First-principles data

Task: estimate the r2SCAN+rVV10 result for a surface Si atom (bonded to 3 N, and to C of the adsorbate; 0.3 Å below the adsorbate-free surface's top heavy atom) beside intact adsorbed SiMe4 on bare (0001)-oriented β-Si₃N₄ surface (surface coverage 0.67 nm⁻²) (remark: the surface is metastable, as it has a lower form; at best metastable, as a reacted form is lower).
Answer: shortest Si–N bond length 1.62 Å, max. Si-N bond distance 1.81 Å and Si(surface)-C(adsorbate) bond distance 2.01 Å